DFT results

Compound & Symmetry & System & Method & Remark & Result \\
\hline
Li$_{2}$CaMgCl$_{6}$ & R3 & Sc on the Ca site, 1 in 4 & r2SCAN+rVV10 & - & cell spin magnetic moment 1 μ_B; maximum local spin moment 0.724 μ_B \\
VP$_{2}$O$_{7}$ & P1 & S on the O site (site 2 of 4), 1 in 28 & LDA & - & cell spin magnetic moment 4 μ_B; maximum local spin moment 1.103 μ_B \\
(001) orthorhombic perovskite SrNbO$_{3}$ surface & - & 11.3 Å film & r2SCAN & - & computed VBM–CBM gap 0.0 eV \\
Ba$_{2}$CaPd$_{3}$O$_{6}$ & Fmmm & Ga on the Pd site (site 2 of 2), 1 in 6 & PBEsol & - & cell spin magnetic moment 1 μ_B; maximum local spin moment 0.567 μ_B \\
chalcopyrite MgSiP$_{2}$ & I-42d & Rh on the Si site, 1 in 10 & GAM & - & cell spin magnetic moment 0.998 μ_B; maximum local spin moment 0.345 μ_B \\
Ti$_{6}$CN$_{2}$O$_{3}$ & C2/m & - & r2SCAN & - & mean density of states in a window of roughly ±0.4 eV centred on E$_{F}$ 0.403 states/eV per atom \\
(110) HfZr$_{2}$Ag surface & P4/mmm & 6.7 Å film & r2SCAN & - & surface energy per unit area 1.8 J/m² \\
(100) Cd$_{3}$Zn$_{3}$S$_{4}$Se$_{2}$ surface & C2 & 6.0 Å film & HSE06 & - & computed E$_{g}$ (direct) 2.946 eV \\
HfNi$_{2}$Si$_{2}$ & I4/mmm & Sb on the Ni site, 1 in 10 & PBEsol & - & mean density of states in a window of roughly ±0.4 eV centred on E$_{F}$ 0.392 states/eV per atom \\
FeTaO$_{4}$ & C2/m & - & r2SCAN & - & formation enthalpy -2.5 eV per atom \\
In$_{2}$Al$_{4}$P$_{5}$Sb & P3m1 & neutral Cu interstitial defect, 36-atom cell & r2SCAN & - & maximum local spin moment 0.085 μ_B \\
(010) Hf$_{2}$PdSi$_{2}$ surface & C2/m & 7.8 Å film & r2SCAN & - & surface energy per unit area 2.4 J/m² \\
(110) ScZrNi$_{2}$ surface & Fm-3m & 8.9 Å film & r2SCAN & - & surface energy per unit area 1.4 J/m² \\
(101) Y$_{5}$PtZn$_{4}$ surface & P4/mmm & 13.8 Å film & PET-OMAD-S (machine-learned potential) & - & surface energy per unit area 1.2 J/m² \\
ZrPt$_{2}$S$_{2}$Se$_{4}$ & Cm & - & PET-MAD-S 1.6+D3(BJ) (machine-learned potential) & without LO-TO splitting & highest-frequency Γ mode without LO–TO splitting 316 cm⁻¹ \\
Cu$_{2}$Au$_{3}$Sn & P1 & - & LDA & - & computed VBM–CBM gap 0.0 eV \\